{"compound": "clean β-Mo₂N(001)", "system": "ordered monolayer of the thiol C18H38S (R-SH → RS* + ½ H2, R = octadecyl), 3.69 molecules per nm², 2 per cell", "method": "BEEF-vdW on rev-vdW-DF2 geometries", "remark": "not checked against measurements; r2SCAN+rVV10's magnetism here may be an artefact", "work function of the uncoated surface [eV]": 4.06}